B₅N₂PAs₂ [R3m, No. 160] by OFR2 (remark: doubtful: it includes the strain energy of another functional's geometry) → formation energy -0.10 eV per atom
Mg2Sc6O [Fm-3m] by MACE-MPA-0 (machine-learned potential) → longitudinal speed of sound in a polycrystal 6.215 km/s, transverse speed of sound in a polycrystal 3.279 km/s, elastic Debye temperature 394.9 K
Zr₂FeIr [P4/mmm, No. 123], moments aligned in the same direction by rev-vdW-DF2+SOC → net magnetic moment 0.18 μB per atom
Ag₂Sb₂MnSe₆ [C2/m, No. 12] by HSE06 → formation energy -0.32 eV per atom
Ir6Pt [C2/m] by MACE-MPA-0 (machine-learned potential) → bulk modulus 404 GPa
Cu₄Sb₄Se₃STe₄ [Pm, No. 6], biaxially strained by -1% in the (001) plane by r²SCAN → calculated smallest direct gap 0.630 eV
Pb₂Cd₃S₄Se [R3m, No. 160] by r²SCAN → volume 29.7 Å³ per atom
strontium orthostannate [P2₁/c, No. 14], +0.8% uniaxial strain parallel to [010] by PBEsol → volume 16.3 Å³ per atom
TlC₄O₂F₂ [P1̄, No. 2], +0.75% uniaxial strain parallel to [010] by PBEsol (remark: doubtful) → hole mass (harmonic mean over directions) 2.907 m_e
Ta₆V₆PdPt₃ [R3, No. 146] by MACE-MPA-0 (machine-learned potential) → lowest optical phonon at the zone centre (negative if imaginary) 75.57 cm⁻¹
Ta₂NbW₅ [Cmmm, No. 65] by r²SCAN → bulk modulus 271 GPa
Sr₆Pt₂Au [P3̄1m, No. 162], biaxially strained by +2.4% in the (0001) plane by r²SCAN → volume 40.0 Å³ per atom
Cu3Ge [I4/mmm] by PBEsol → density of states within about 0.2 eV of the Fermi level 0.267 states/eV per atom, mean Fermi velocity 8.336 10⁵ m/s
CdCoAl₄O₈ [F4̄3m, No. 216] by HSE06 → net magnetic moment 0.21 μB per atom
Ni₂Co₄Al₃ [P3̄m1, No. 164] by HSE06 → net magnetic moment 0.81 μB per atom
Pt₄PdCo₇ [P1̄, No. 2] by EAM (force field) → shear modulus (Hill average) 57.82 GPa, Young's modulus (Hill average) 159.3 GPa, Poisson's ratio (Hill average) 0.377, longitudinal speed of sound in a polycrystal 4.529 km/s, transverse speed of sound in a polycrystal 2.012 km/s, elastic Debye temperature 290.6 K